First-principles data

rev-vdW-DF2 on r²SCAN+rVV10 geometries gives one H2 molecule on free-standing graphene with a divacancy whose 4 rim atoms each carry one H (remark: r2SCAN+rVV10 missed its lab check on the few such cases measured; partly strain, at r2SCAN+rVV10's lattice constant) a ΔE_TS for permeation (vs. free gas) of 2.46 eV and a diffusion barrier through the sheet, starting from the physisorption site of 2.52 eV.